DFT results

Compound & Space group & Method & Result \\
\hline
Sr$_4$SnN$_4$ & P$\bar{1}$ & HSE06 & BTE-calculated κ$_{latt}$ in the direction of easiest heat flow at room temperature (DFT-HSE06) 3.07 W/m·K \\
Ni$_2$PdS$_4$ & Imma & r2SCAN+rVV10 & K$_0$ 103 GPa \\
SmPd2Ge & Pnma & r²SCAN & calculated density 9.65 g cm⁻³; energy above the convex hull of competing phases -13 meV/atom; D(E$_F$) 0.38 per eV per atom \\
chalcopyrite ZnSnP2 & I-42d & r2SCAN's bands fitted to HSE06's (with spin-orbit coupling) & HSE06+SOC band gap of the bands used 1.66 eV \\
LaZnAl & P6$_3$mc & r²SCAN & K$_0$ 62 GPa \\
Ba$_3$Tm$_4$O$_9$ & R3 & r²SCAN & calculated density 7.86 g cm⁻³; energy above the convex hull of competing phases -6 meV/atom \\
MgCd$_2$Se$_3$ & Imm2 & derived from AMSET without the carriers' screening of phonons (r2SCAN's bands fitted to HSE06's, with spin-orbit coupling), and from the phonons' Boltzmann equation (r2SCAN+rVV10) & n-type zT_max at 900 K with κ$_{lat}$ extrapolated from 300 K 0.252 \\
SrTa$_4$O$_{11}$(21$\bar{3}$0) & P6$_3$22 & r²SCAN & surface energy σ 1.24 J m-2 \\